According to DFT-LDA, a dilute Ni impurity in HfTa₂N (space group #129) has a ΔH_sol(Ni on Ta site) of 0.12 eV, a solution energy of Ni on the Ta site at saturation of 0.89 eV and a volume change per Ni atom substituting for Ta of -6.7 Å³.